Simulation summary

An Al atom (bonded to O and 2 C, and to O of the surface) of intact adsorbed AlMe2(OiPr) on Si(100)-(2×1), with one OH and one H on each dimer, and every OH on the same side of the row (coverage 0.85 per nm²) was studied in r²SCAN ΔSCF on r²SCAN+rVV10 geometries (remark: not checked against measurements), where its Al 2p3/2 core-electron binding energy shift (ΔCEBE) from Al attached to O and 2 C in gaseous (CH3)2AlOCH(CH3)2 equals -2.05 eV, its initial-state part of the Al 2p3/2 shift (relative to Al bonded to O and 2 C in gaseous AlMe2(OiPr)) equals -0.65 eV and its final-state (screening) part of the Al 2p3/2 shift (relative to Al bonded to O and 2 C in gaseous AlMe2(OiPr)) equals -1.40 eV.
Within DD-PBE0 on HSE06 geometries, a N-for-O substitution neighboring a vacancy on the O sublattice in m-O₂Zr (charge 0, spin 1/2, on the O site with 4 Zr at a mean 2.21 Å and the O site with 3 Zr at a mean 2.09 Å, about C1 symmetry, nucleus: Zr with 5 O at 2.06 to 2.29 Å and 1 N at 2.09 Å, 3.48 Å from the atom with the most spin) (remark: hardly checked against measurements for such a metal; the orbital term is left out, and may be large; the isotropic part lacks core polarization) is found to have a ⁹¹Zr anisotropic hyperfine coupling constant b (A∥ = a + 2b) of -8.93 MHz.
An In atom (neighbours O at 2.12, 2.12, 2.14, 2.16 and 2.18 Å; nearest metal Zn at 3.00 Å) in a-InGaZnO (In:Ga:Zn = 3:1:2) (pristine structure from quench run 7) was studied in HSE06 ΔSCF on r²SCAN geometries (remark: not checked against measurements; a learned potential made the glass), where its In 3d core-level binding energy shift relative to the In average in the defect-free film equals -0.06 eV.
Within r²SCAN on HSE06 geometries, a vacancy of In in zinc-blende InP (F-43m) (charge 0, spin 1/2, about Cs symmetry, nucleus: P with 4 In at 2.54 to 2.62 Å, 6.15 Å from the atom with the most spin, mean of 2 alike) (remark: a lower, rearranged state exists; the state is in doubt) is found to have a spin density integrated over the atom's Voronoi cell of 0.038 electrons.
N on O's site in MgO (Fm-3m) (in its lowest form at each charge) was studied in DFT-r2SCAN (remark: not checked against measurements), where its defect relaxation volume in charge state +1 at EF = E_VBM equals 4.2 Å^3 and its V_rel (q = +1, EF = CBM) equals 14.0 Å^3.
the gas-phase ion-pair dissociation e⁻ + SbFCl₂ → SbCl₂⁺ + F⁻ + e⁻ was studied in r²SCAN-D4//ωB97X-D3(BJ) (remark: not checked against measurements), where its 0 K thermochemical threshold energy equals 9.68 eV.
Within rev-vdW-DF2//r²SCAN+rVV10, the reaction [C5H4N]* + Hf(NEtMe)4 → NEtMe* + [C5H4N]Hf(NEtMe)3* (Hf(NEtMe)4 = tetrakis(ethylmethylamido)hafnium) at a full inhibitor layer of pyridine (bound by pyridine → C5H4N* + ½ H2; 4.7 per nm²) on bare W(110) surface (1.48 nm² supercell) (remark: not checked against measurements; a structure isn't fully relaxed; from a constrained structure, not a true saddle) is found to have a transition-state energy relative to the separated reactants of 5.91 eV and an activation barrier from the adsorbed state of 6.53 eV.
A Zn atom (bonded to 4 O at 1.87 to 2.28 Å) in amorphous In-Zn mixed oxide with a molar In-to-Zn ratio of 1:3 (pristine structure from quench run 4) was studied in HSE06 on r²SCAN geometries (remark: such values missed their lab check; a learned potential made the glass), where its ⁶⁷Zn quadrupole coupling C_Q (eQV_zz/h) equals 41.4 MHz.
A Sn-for-In substitution neighboring a vacancy on the Ga sublattice in GaInO₄Zn (P2/m) (Ga and Zn ordered in rows, charge -1, spin 1/2, on the In site with 6 O at a mean 2.19 Å, about C1 symmetry, nucleus: Sn with 6 O at 2.01 to 2.14 Å, part of the defect, 4.86 Å from the atom with the most spin) was studied in DD-PBE0 on HSE06 geometries (remark: the isotropic part lacks core polarization), where its a_iso(¹¹⁹Sn) equals 9.66 MHz and its A_dip(¹¹⁹Sn) (A∥ = A_iso + 2A_dip) equals -0.41 MHz.
Within HSE06 + transition-state theory with a kT/h prefactor, non-defect Zn-O bond near the interface of a-In₃GaZn₂O₈ covered by a-HfO₂ (0.4 Å into the amorphous HfO2 from interface 2, total charge 0, reaction: Zn-O + H2 → Zn-H + H-O) (remark: one path at one site in one model; the bonds that change differ from those named; not checked against measurements) is found to have an order of magnitude, log10(k/s⁻¹), of the forward rate with zero-point vibrational energy correction at 125 °C of 2.1, an order of magnitude, log10(k/s⁻¹), of the forward rate with zero-point vibrational energy correction at 400 °C of 6.8, a log10(k_rev/s⁻¹) with zero-point energy correction at 125 °C of 3.2 and a log10(k_rev/s⁻¹) with zero-point energy correction at 400 °C of 7.4.
BCl₃⁻ formation by DEA to BCl₃·THF with loss of THF in the gas phase (thf: tetrahydrofuran) was studied in PBE0-D3(BJ)//ωB97X-D3(BJ) (remark: not checked against measurements), where its 0 K thermochemical threshold energy equals 0.12 eV.
Within r²SCAN+rVV10, Al/Sc co-doped HfO₂ (6.25/6.25 cat.%, antipolar o-phase, Pbca) with 3.12% of its O sites vacant for charge balance (zero stress, one Hf₂₈Al₂Sc₂O₆₂ special quasirandom structure (SQS)) is found to have an average effective coordination number of O of 3.3 and an average bond length of O of 2.106 angstrom.
the reaction cyclo[C(C(C)(CH2))CHCHC(CO)CHCH]* → cyclo[C(C(C)(CH2))CHCHCCHCH]* + CO* on Ru(10-11) was studied in r²SCAN+rVV10//rev-vdW-DF2 (remark: not checked against measurements), where its ΔE of reaction with adsorbates at infinite separation equals 0.17 eV.
Within DD-RSH-CAM, an Ag-for-Si substitution in zinc-blende GeSi is found to have a highest stable charge state of 1 e.
Within LAK on r²SCAN geometries, a Zn atom (with a share of the trapped electrons; neighbours O at 1.99, 2.02 and 2.29 Å; nearest metal Ga at 2.51 Å; 1.57 Å from the defect) at an O vacancy (charge 0; the missing O was bonded to 2 Ga and 1 Zn; nearest metals Zn at 1.6 Å, Ga at 1.6 Å, Ga at 2.7 Å, Zn at 3.7 Å and Ga at 3.7 Å) in amorphous Ga-Zn mixed oxide with a molar Ga-to-Zn ratio of 1:1 (remark: such values missed their lab check; a learned potential made the glass) is found to have a ⁶⁷Zn quadrupole coupling C_Q (eQV_zz/h) of 20.5 MHz and a quadrupole asymmetry parameter η of 0.63.
wurtzite-phase ZnO ((0001) film, biaxial in-plane strain of -1%) was studied in r²SCAN+rVV10, where its density (ρ) equals 5.828 g cm⁻³, its effective frequency of polar phonons polarized perpendicular to c equals 410 cm-1 and its effective polar phonon frequency (∥ c) equals 398 cm-1.
Within DFT-PBEsol, rock salt Al0.75Sc0.25N with In on 8.33% of the cation sites (stress-free, one quasi-random Al32Sc12In4N48 cell) (remark: the same calculation in r2SCAN+rVV10 missed its lab check) is found to have a total energy relative to the wurtzite structure of 140.6 meV per formula unit.
Within PBE0-D3(BJ)//ωB97X-D3(BJ), gaseous Ti(NH2)2(NMe2)2 (name: diamidobis(dimethylamido)titanium) (remark: not checked against measurements) is found to have a vertical ionisation energy (VIE) of 7.53 eV, an adiabatic ionization energy of 6.79 eV, an electron affinity (adiabatic) of 0.25 eV and an anion vertical electron detachment energy (VEDE) of 0.80 eV.
Within DFT-r2SCAN, an O atom (neighbours Zn at 1.95 Å (which has 3 O), Zn at 1.95 Å (4 O), Zn at 1.96 Å (4 O), Zn at 2.18 Å (5 O); 3.51 Å from the defect) at an O vacancy (charge +1; the missing O was bonded to 4 Zn; nearest metals Zn at 2.0 Å, Zn at 2.1 Å, Zn at 2.2 Å, Zn at 3.2 Å and Zn at 3.3 Å) in a-InGaZnO (In:Ga:Zn = 1:1:4) (remark: a learned potential made the glass; this form is never the stable one in HSE06) is found to have a s-orbital spin population in the atom's PAW sphere of 0.004 electrons and an on-site p spin magnetisation within the PAW radius of 0.042 electrons.
the gas-phase ion-pair dissociation e⁻ + BCl₂(PH₃) → BCl(PH₃)⁺ + Cl⁻ + e⁻ was studied in ωB97M-V//ωB97X-D3(BJ) (remark: not checked against measurements), where its 0 K thermochemical threshold energy equals 7.72 eV.
N on O's site in amorphous In2O3 (at an O site originally bonded to In at 2.06 Å, In at 2.08 Å, In at 2.19 Å, In at 2.24 Å) was studied in DFT-r2SCAN (remark: a learned potential made the glass; not checked against measurements, and a related check on crystals missed; the RPA puts such levels lower in energy; one site in one model), where its (1+/1-) transition level below the conduction band equals 0.39 eV.
The reaction O-H* + SiH3(NiPr2) → O-SiH3* + HNiPr2 (SiH3(NiPr2) = (diisopropylamino)silane) on model SiOCH: methylated a-SiO₂, 2.8 Si-CH₃ nm⁻², 1.4 OH nm⁻² (1.45 nm² supercell) was studied in ωB97M-V//r²SCAN+rVV10 (remark: r2SCAN+rVV10 missed its lab check on barriers; one patch of a glass that a learned potential made; the slab may have a lower form), where its activation barrier from the adsorbed state equals 0.34 eV and its transition-state energy relative to the separated reactants equals -0.46 eV.
Within RPBE, NO adsorbate on a clean TiN(100) substrate (not dissociated, surface concentration 0.86E14 cm-2) is found to have a closest bonding distance of adsorbate N to surface Ti of 1.86 angstrom.
an O vacancy with added 2 F near the interface of amorphous Al2O3 on amorphous InGaZn4O7 (6.4 Å into the amorphous InGaZn4O7 from interface 1) was studied in DFT-r2SCAN (remark: one site in one model; not checked against measurements), where its binding energy, positive = bound, referenced to 2 separate F interstitial atoms 7.0 Å into the amorphous InGaZn₄O₇, at EF = EC(a-InGaZn₄O₇) equals 1.20 eV.